DFT results

r²SCAN predicts that CsPd4As2 (No. 65) has a density of 7.61 g/cm³, an energy above competing phases of 13 meV/atom, a cohesive energy of 3.70 eV/atom and a states at Fermi level of 0.64 per eV per atom.

r²SCAN predicts that ScTaGe (No. 189) has a density of 8.81 g/cm³, an energy above competing phases of 157 meV/atom, a cohesive energy of 5.80 eV/atom and a states at Fermi level of 0.59 per eV per atom.

r2SCAN+rVV10 gives β-SeO2 (Pmc21) a density of 4.41 g/cm³, an energy above competing phases of -194 meV/atom and a cohesive energy of 3.55 eV/atom. When SeO2 (downeyite, P42/mbc) is measured, the density is 4.161 g/cm³ (X-ray).

r²SCAN gives alpha-Ga2O3 (No. 167) a density of 6.46 g/cm³ and a cohesive energy of 4.91 eV/atom. As measured, it has a density of 6.44 g/cm³ (α, X-ray density). As measured, Ga2O3 (C2/m) has a cohesive energy of 4.94 eV per atom (heats of formation).